Simulation summary

[r²SCAN+rVV10] Ge(111), with one H on each top Ge atom, etch step (*Ge)SiBr3 → *GeBr + SiBr2(g) (SiBr2 leaving), 1.25 nm² cell (remark: the saddle may be that of another motion): ΔZPE‡ = -0.04 eV
[r²SCAN+rVV10] α-cristobalite SiO2(101) with 4.9 single silanols per nm², etch step (*O)3SiF + HF(g) → (*O)2SiF2 + *OH (HF breaking the Si-O back bond; biaxially strained by -4%), 1.50 nm² cell: ΔE_ZPE, adsorbed reactant to TS = -0.07 eV, ZPE correction to ETS (referenced to the separated reactants) = 0.01 eV, change in zero-point energy upon adsorption, before reaction = 0.08 eV, ZPE correction to the reaction energy (separated reactants → product) = 0.10 eV
[r²SCAN+rVV10] Si(100)-(2×1), with one OH and one H on each dimer, and every OH on the same side of the row, reaction O-H* + AlMe2(OiPr) → O-AlMe(OiPr)* + CH4 (first ligand exchange), 1.18 nm² cell: change in zero-point energy from the adsorbed initial state to the transition state = -0.10 eV, ΔZPE‡ relative to the separated reactants = -0.03 eV, ZPE contribution to the adsorption energy of the intact reactant = 0.07 eV, change in zero-point energy from isolated reactants to isolated products = 0.05 eV
[r²SCAN+rVV10] bare α-Al2O3(1-102), etch step CH3F(g) → CH3 (on 1 O) + F (on 1 Al) (CH3F breaking its C-F bond), 1.22 nm² cell: ΔE_ZPE, adsorbed reactant to TS = -0.06 eV, ZPE correction to ETS (referenced to the separated reactants) = 0.00 eV, change in zero-point energy upon adsorption, before reaction = 0.06 eV, ZPE correction to the reaction energy (separated reactants → product) = 0.04 eV
[r²SCAN+rVV10] bare (001) face of GaAs with the β-type centered (4×4) reconstruction, reaction GeH4(g) → GeH3* + H* (dissociative adsorption) at the two atoms of one dimer (bare As and bare As), central dimer of the block, 1.28 nm² surface cell: change in activation energy on including ZPE, with the adsorbed state as the initial state = -0.07 eV, zero-point correction to ETS, with the separated reactants as the zero of energy = -0.04 eV, change in zero-point energy on adsorption, before reaction = 0.03 eV